First-principles data

| Crystal | Symmetry | System | Method | Remark | Result |
|---|---|---|---|---|---|
| tetragonal LaIrGe$_3$ | I4mm, tetragonal | - | PBE+rVV10L | - | density of states within about 0.2 eV of the Fermi level 0.314 states/eV per atom |
| tetragonal HfZr$_2$N$_3$ | I4/mmm, tetragonal | (001) surface, 13.7 Å thick film | DFT (PBE) | - | density of states within about 0.2 eV of the Fermi level 0.335 states/eV per atom |
| orthorhombic TiVSi$_4$ | Amm2, orthorhombic | - | PW91 | - | density of states within about 0.2 eV of the Fermi level 0.505 states/eV per atom |
| Co2NiSi6 | Immm | - | vdW-DF-cx | - | density of states within about 0.2 eV of the Fermi level 0.222 states/eV per atom |
| CsCl-type ScAg | - | (110) surface, 7.3 Å thick film | PW91 | - | density of states within about 0.2 eV of the Fermi level 1.197 states/eV per atom |
| PdNiSi | P3m1 | (11-20) surface, 4.0 Å film | r2SCAN meta-GGA | - | density of states within about 0.2 eV of the Fermi level 0.801 states/eV per atom |
| ordered W0.5Mo0.5AsI | Pm, #6 | isolated sheet, number of layers: 2 | PBE+D3(BJ) | - | density of states within about 0.2 eV of the Fermi level 0.414 states/eV per atom |
| orthorhombic PdNiSi$_2$ | Pmn2$_1$, orthorhombic | (100) surface, 8.5 Å thick film | DFT (PBE) | - | density of states within about 0.2 eV of the Fermi level 0.420 states/eV per atom |
| 2H-tantalum(IV) sulfide | P6$_3$/mmc, hexagonal | - | vdW-DF-cx | - | density of states within about 0.2 eV of the Fermi level 0.760 states/eV per atom |
| WO2 | - | (100) film, about 10 Å thick, with S for the outermost O | DFT (PBEsol) | - | density of states within about 0.2 eV of the Fermi level 0.339 states/eV per atom |
| orthorhombic TaWMo | Fmm2, orthorhombic | (010) surface, 9.2 Å thick film | DFT-LDA | - | density of states within about 0.2 eV of the Fermi level 0.728 states/eV per atom |
| cubic V$_2$MoRu | Fm-3m, cubic | - | r2SCAN meta-GGA | - | density of states within about 0.2 eV of the Fermi level 0.427 states/eV per atom |
| orthorhombic palladium monosilicide | - | - | DFT-LDA | - | density of states within about 0.2 eV of the Fermi level 0.272 states/eV per atom |
| hexagonal MnPdGe | P-62m, hexagonal | (10-10) surface, 10.2 Å thick film | r2SCAN meta-GGA | - | density of states within about 0.2 eV of the Fermi level 0.346 states/eV per atom; spin polarisation near the Fermi level -5.98 %; largest spin moment on one atom 3.955 μB |
| hexagonal germanium (Ge) | P6$_3$/mmc, hexagonal | (10-10) surface, 10.3 Å thick film | SCAN | doubtful: the cells may differ in a second way, such as a distortion that only some of them made, so their differences needn't come from the stated change | density of states within about 0.2 eV of the Fermi level 0.313 states/eV per atom |
| MgBC | P-6m2 | (11-20) surface, 4.3 Å film | DFT (PBEsol) | - | density of states within about 0.2 eV of the Fermi level 0.169 states/eV per atom |
| hexagonal ordered Hf$_{0.25}$Zr$_{0.75}$ | P-6m2, hexagonal | (11-20) surface, 4.8 Å thick film | r2SCAN meta-GGA | - | density of states within about 0.2 eV of the Fermi level 1.356 states/eV per atom |
| Fe$_3$Ni$_2$ | - | (110) surface slab, parent-cubic {321} orientation, with a thickness of about 8 Å | DFT (PBEsol) | - | density of states within about 0.2 eV of the Fermi level 1.088 states/eV per atom; spin polarisation near the Fermi level -67.54 %; largest spin moment on one atom 2.769 μB |
| orthorhombic TiNbGe$_4$ | Amm2, orthorhombic | (010) surface, 3.7 Å thick film | DFT (PBE) | - | density of states within about 0.2 eV of the Fermi level 0.735 states/eV per atom |
| ω-titanium | - | (10-10) surface, 9.0 Å thick film | DFT (PBE) | - | density of states within about 0.2 eV of the Fermi level 1.530 states/eV per atom |
| cubic indium metal (In) | Fm-3m, cubic | - | BLYP | - | density of states within about 0.2 eV of the Fermi level 0.527 states/eV per atom; mean Fermi velocity 11.89 10⁵ m/s |
| orthorhombic FeCoAs$_2$ | Pmn2$_1$, orthorhombic | (010) surface, 5.2 Å thick film | DFT (PBE) | doubtful | density of states within about 0.2 eV of the Fermi level 1.141 states/eV per atom |
| monoclinic WMo$_2$C$_3$ | Cm, monoclinic | (010) surface, 4.3 Å thick film | DFT (PBEsol) | - | density of states within about 0.2 eV of the Fermi level 0.717 states/eV per atom |
| orthorhombic MgPb | Pmma, orthorhombic | (001) surface, 10.7 Å thick film | DFT (PBE) | - | density of states within about 0.2 eV of the Fermi level 0.397 states/eV per atom |
| rhombohedral NiFe | R-3m, rhombohedral | (10-10) surface, 5.1 Å thick film | DFT-LDA | - | density of states within about 0.2 eV of the Fermi level 1.148 states/eV per atom; spin polarisation near the Fermi level -69.18 %; largest spin moment on one atom 2.993 μB |
| ZrSi2 | Fddd | (001) surface, 4.5 Å film | DFT (PBEsol) | doubtful | density of states within about 0.2 eV of the Fermi level 0.823 states/eV per atom |
| PdNi3 | P21/m | (010) surface, 5.4 Å film | DFT (PBEsol) | - | density of states within about 0.2 eV of the Fermi level 1.629 states/eV per atom; spin polarisation near the Fermi level -75.54 %; largest spin moment on one atom 0.783 μB |
| C49 titanium disilicide | Cmcm, orthorhombic | - | r2SCAN meta-GGA | - | density of states within about 0.2 eV of the Fermi level 0.252 states/eV per atom |
| trigonal Cu$_2$Al$_3$ | P-3m1, trigonal | (10-10) surface, 14.4 Å thick film | r2SCAN meta-GGA | doubtful: the k-mesh, or the interpolation on it, may be too coarse | density of states within about 0.2 eV of the Fermi level 0.303 states/eV per atom |
| body-centered cubic potassium metal | - | (110) surface, 11.1 Å thick film | DFT (PBEsol) | - | density of states within about 0.2 eV of the Fermi level 0.817 states/eV per atom |
| tetragonal TiRhCoAl | P4mm, tetragonal | (110) surface, 4.2 Å thick film | r2SCAN meta-GGA | - | density of states within about 0.2 eV of the Fermi level 0.738 states/eV per atom |
| orthorhombic ordered NiGe$_{0.5}$Si$_{0.5}$ | Pmn2$_1$, orthorhombic | (100) surface, 6.7 Å thick film | DFT (PBE) | - | density of states within about 0.2 eV of the Fermi level 0.425 states/eV per atom |